DFT results

crystal & symmetry & system & method & remark & result \\
\hline
Rh2Cr & P63/mmc & under biaxial strain of -1% in the (11-20) plane & HSE06 hybrid DFT & - & average DOS within approximately ±0.2 eV of the Fermi level 0.537 states/eV per atom; strain energy Es 4.869 meV per atom; mean in-plane stress (negative in compression) -6.124 GPa \\
Sn2Ge5Si & R3m & - & MS-B86bl & - & average DOS within approximately ±0.2 eV of the Fermi level 0.145 states/eV per atom \\
Sn3PtLa & I4mm & - & rev-vdW-DF2 & - & average DOS within approximately ±0.2 eV of the Fermi level 0.315 states/eV per atom \\
Ta4CN3 & Pm & - & HISS+SOC & - & average DOS within approximately ±0.2 eV of the Fermi level 0.327 states/eV per atom \\
Pd8Te & I4/mmm & +2% uniaxial deformation along [001], cell otherwise fixed & HSE06 hybrid DFT & - & average DOS within approximately ±0.2 eV of the Fermi level 0.578 states/eV per atom; strain energy Es 3.631 meV per atom; tension-positive uniaxial stress 3.688 GPa \\
Na2IrNi & R3m & - & HSE06+D3(BJ) & - & average DOS within approximately ±0.2 eV of the Fermi level 0.251 states/eV per atom; spin polarization P close to the Fermi level -38.76 %; maximum site-projected spin moment 0.993 μ_B \\
Zn3HfIn2 & P4/mmm & - & r2SCAN meta-GGA & - & average DOS within approximately ±0.2 eV of the Fermi level 0.358 states/eV per atom \\
Ag3Pt & Pm-3m & under biaxial strain of +2% in the (111) plane & LDA (VWN) & - & average DOS within approximately ±0.2 eV of the Fermi level 0.312 states/eV per atom \\
YPd2Ge2 & I4/mmm & +1% uniaxial strain along [100] & vdW-DF3-opt1 & - & average DOS within approximately ±0.2 eV of the Fermi level 0.507 states/eV per atom \\
NbTi3CN3 & P4/mmm & in the Ti3HfCN3 lattice & mBEEF & - & average DOS within approximately ±0.2 eV of the Fermi level 0.400 states/eV per atom \\
GaP3 & R-3m & - & HSEsol & - & average DOS within approximately ±0.2 eV of the Fermi level 0.090 states/eV per atom \\
IrMo2Ti & F-43m & in the TiMo2Al lattice & TPSS & - & average DOS within approximately ±0.2 eV of the Fermi level 0.836 states/eV per atom; avg. Fermi velocity vF 3.233 10⁵ m/s \\
Ir2PtNiAl2 & P4mm & - & HSEsol & - & average DOS within approximately ±0.2 eV of the Fermi level 0.368 states/eV per atom \\
diniobium carbide & P-3m1 & +2.4% (10-10) biaxial strain, out-of-plane dimension fixed & AM05 & - & average DOS within approximately ±0.2 eV of the Fermi level 0.494 states/eV per atom; avg. Fermi velocity vF 2.781 10⁵ m/s; strain energy Es 25.61 meV per atom; mean in-plane stress (negative in compression) 11.77 GPa \\
PtLaGe2As & I4mm & - & DFT (PBEsol) & - & average DOS within approximately ±0.2 eV of the Fermi level 0.331 states/eV per atom; G_Hill 35.76 GPa; aggregate Young's modulus Y (VRH) 96.38 GPa; c11 187.3 GPa; c12 51.76 GPa; c13 81.52 GPa \\
AgKSbCl6 & C2 & - & r2SCAN meta-GGA & doubtful: the average over energy may be far from the value at the Fermi level itself, and can even change the other way & average DOS within approximately ±0.2 eV of the Fermi level 0.601 states/eV per atom \\